DFT results

compound & symmetry & case & method & remark & electron affinity (EA) [eV] \\
\hline
alpha-NaSbS$_2$ & - & (001) surface plane, thickness t = 5.7 Å & DFT-LDA & - & 4.2 \\
ScOBr & Pmmn & two-dimensional crystal, 3-layer & DFT-LDA & - & 4.3 \\
Sn$_3$S$_2$Se$_4$ & - & neutral Se-on-Sn antisite (next to 4 S and 2 Se) in a sheet, 27-atom simulation cell & DFT-LDA & - & 5.3 \\
Pd$_2$ZrO$_6$ & P$\bar{3}$1m & (11$\bar{2}$0) surface plane, thickness t = 10.2 Å & HSE06 hybrid DFT & - & 5.9 \\
Mo2S2SeTe & C2/m & sheet, 2 layers & HSE06+D3 & - & 4.2 \\
MgSb2F8 & - & neutral Sb vacancy in a sheet, 33-atom cell & HSE06 hybrid DFT & doubtful & 7.7 \\
TiS$_3$ & - & two-dimensional crystal & r2SCAN meta-GGA & - & 5.0 \\
MgCdZn4O6 & C2/m & (100) surface, 13.0 Å film & WC & - & 4.5 \\
Sn4GeS4Se6 & Cm & sheet, 2 layers & HSE06+D3(BJ) & - & 5.3 \\
Ge$_2$Si & I4$_1$/amd & (101) surface plane, 7.7-Å-thick slab passivated with hydrogen & DFT-LDA & - & 3.5 \\
ordered GaSe$_{0.75}$S$_{0.25}$ & Cm & two-dimensional crystal, 2-layer & rev-vdW-DF2 & doubtful & 4.4 \\
In3Al2Sb5 & R3m & (11-20) surface, 9.0 Å film & optB86b-vdW & - & 4.0 \\